DFT results

Within r2SCAN, SrSiB₂O₆ (space group #1) is found to have a magnetization M of 0.00 Bohr magnetons per atom.

orthorhombic PbCsBr₃ was studied in r2SCAN, where its magnetization M equals 0.00 Bohr magnetons per atom.

HgNa₂S₂ (space group #12) was studied in r2SCAN+rVV10, where its magnetization M equals 0.00 Bohr magnetons per atom.

Cu₃O₁₀Cl₂ (space group #166) was studied in r2SCAN+rVV10 (remark: the magnetic order is undecided), where its magnetization M equals 0.20 Bohr magnetons per atom.

CuMn₂LiP₂ (space group #93) was studied in r2SCAN, where its magnetization M equals 0.00 Bohr magnetons per atom.

Within r2SCAN+rVV10, EuIF (space group #166) (remark: the magnetic order is undecided) is found to have a magnetization M of 2.33 Bohr magnetons per atom.

ReCl₄ (space group #43) was studied in r2SCAN+rVV10, where its magnetization M equals 0.00 Bohr magnetons per atom.

Within r2SCAN+rVV10, RhMn₂Se₄ (space group #74) is found to have a magnetization M of 0.00 Bohr magnetons per atom.